Computed values

[r²SCAN+rVV10] clean CoSi2(111) (Si-Co-Si trilayer at the surface) after uptake of 8.2 O/nm², simulation cell with a 1.10 nm² cross-section parallel to the surface (remark: a rebuilt layer, which a real surface needn't reach; from a provisional projection): ICOHP(O-Si), mean for added O bonded to 2 Si = -8.13 eV, mean ICOBI per O–Si bond, added O with 2 Si neighbours = 0.73
[r²SCAN+rVV10] otherwise bare NiSi(010) slab (Pnma, with b the smallest lattice parameter) carrying 14.2 O adatoms per nm², simulation cell with a 1.13 nm² cross-section parallel to the surface (remark: a rebuilt layer, which a real surface needn't reach; from a provisional projection; the starting surface has a lower form): ICOHP(O-Si), mean for added O bonded to 2 Si = -8.61 eV, mean ICOBI per O–Si bond, added O with 2 Si neighbours = 0.75